Computed values

When Sr3Al2Ge2 [Immm] is calculated with r2SCAN, the minimum directional plasma frequency is 0.72 eV, the highest Drude plasma frequency along any direction is 2.95 eV, the root mean square Fermi velocity is 4.63 10⁵ m/s, the ρ$_{0λ}$ is 44.3 10⁻¹⁶ Ω m², the best-axis ρλ product is 25.3 10⁻¹⁶ Ω m² and the worst-axis ρλ product is 462.1 10⁻¹⁶ Ω m².
When CaZnGa4 [P-6m2] is calculated with PBE, the minimum directional plasma frequency is 6.89 eV, the highest Drude plasma frequency along any direction is 7.23 eV, the root mean square Fermi velocity is 9.69 10⁵ m/s, the ρ$_{0λ}$ is 10.2 10⁻¹⁶ Ω m², the best-axis ρλ product is 9.3 10⁻¹⁶ Ω m² and the worst-axis ρλ product is 10.6 10⁻¹⁶ Ω m².
When CaGeN [#129] is calculated with r²SCAN+rVV10, the minimum directional plasma frequency is 1.76 eV, the highest Drude plasma frequency along any direction is 6.73 eV, the root mean square Fermi velocity is 10.59 10⁵ m/s, the ρ$_{0λ}$ is 18.1 10⁻¹⁶ Ω m², the best-axis ρλ product is 12.8 10⁻¹⁶ Ω m² and the worst-axis ρλ product is 116.6 10⁻¹⁶ Ω m².
When YRuRhB$_{2}$ [#43] is calculated with PBE, the minimum directional plasma frequency is 2.66 eV, the highest Drude plasma frequency along any direction is 3.82 eV, the root mean square Fermi velocity is 4.75 10⁵ m/s, the ρ$_{0λ}$ is 23.2 10⁻¹⁶ Ω m², the best-axis ρλ product is 17.4 10⁻¹⁶ Ω m² and the worst-axis ρλ product is 34.0 10⁻¹⁶ Ω m².
When YAlC [#63] is calculated with r2SCAN, the minimum directional plasma frequency is 2.32 eV, the highest Drude plasma frequency along any direction is 3.35 eV, the root mean square Fermi velocity is 6.29 10⁵ m/s, the ρ$_{0λ}$ is 42.4 10⁻¹⁶ Ω m², the best-axis ρλ product is 30.3 10⁻¹⁶ Ω m² and the worst-axis ρλ product is 55.5 10⁻¹⁶ Ω m².
When CrB-type VB [#63] is calculated with r2SCAN, the minimum directional plasma frequency is 3.51 eV, the highest Drude plasma frequency along any direction is 4.44 eV, the root mean square Fermi velocity is 4.52 10⁵ m/s, the ρ$_{0λ}$ is 13.5 10⁻¹⁶ Ω m², the best-axis ρλ product is 11.9 10⁻¹⁶ Ω m² and the worst-axis ρλ product is 17.9 10⁻¹⁶ Ω m².
When Sr$_{3}$Au$_{2}$Te$_{2}$ [#166] is calculated with PBE, the minimum directional plasma frequency is 0.03 eV, the highest Drude plasma frequency along any direction is 2.39 eV, the root mean square Fermi velocity is 7.78 10⁵ m/s, the ρ$_{0λ}$ is 107.5 10⁻¹⁶ Ω m², the best-axis ρλ product is 71.7 10⁻¹⁶ Ω m² and the charge-current spin polarization P$_{j}$ (majority spin positive) is 0.0 %.
When Ca4IrN3 [P21/m] is calculated with PBEsol, the minimum directional plasma frequency is 0.08 eV, the highest Drude plasma frequency along any direction is 5.84 eV, the root mean square Fermi velocity is 8.62 10⁵ m/s, the ρ$_{0λ}$ is 37.2 10⁻¹⁶ Ω m², the best-axis ρλ product is 12.4 10⁻¹⁶ Ω m² and the charge-current spin polarization P$_{j}$ (majority spin positive) is 0.0 %.